First-principles data

| formula | space group | case | method | lattice constant a [angstrom] | ρ_calc [g/cm³] | average nearest-neighbor distance ⟨dNN⟩ [angstrom] | shortest center-to-vertex distance in the Co coordination polyhedron [angstrom] | longest Co–neighbour distance in the first coordination sphere [angstrom] | relative volume change [%] | lab value |
|---|---|---|---|---|---|---|---|---|---|---|
| CuCo2S4 | Fd-3m | at 5 GPa | DFT-PBEsol | 9.221 | 5.246 | 2.192 | 2.200 | 2.200 | -3.391 | CuCo2S4 (carrollite, Fd-3m) at ambient pressure: density 4.8 g/cm³; CuCo2S4 (spinel, Fd-3m) at ambient pressure: a = 9.482 Å |